DFT results

α-cristobalite SiO2(101) surface with 4.9 Si-CH3 groups per nm², surface C atom (bonded to 3 H, and to F of the adsorbate; 1.1 Å above the adsorbate-free surface's top heavy atom) beside reacted ClF3 (split into ClF (with no bond to the surface), CH3F (with CH3 from the slab, with no bond to the surface) and F (on Si)), at a coverage of 0.61/nm²; r²SCAN ΔSCF on r²SCAN+rVV10 geometries (remark: its lab check passed, but had no case like this; other products may be lower); C 1s binding energy (referenced to the vacuum level of the adsorbate-free surface, calibrated to one measured line) 292.05 eV